DFT results

crystal & space group & functional & result \\
\hline
rhombohedral GaAgBa$_2$ & R3m & GGA-PBEsol & N(E) within ~0.2 eV of E$_F$ 0.690 states/eV per atom; Hill-averaged shear modulus G$_H$ 6.75 GPa; VRH Young's modulus 17.50 GPa; C11 41.04 GPa; C12 15.55 GPa; C13 8.46 GPa \\
tetragonal Zr$_2$HfGeO$_8$ & P$\bar{4}$2m & HSE06 hybrid DFT & calculated lowest direct bandgap 5.613 eV \\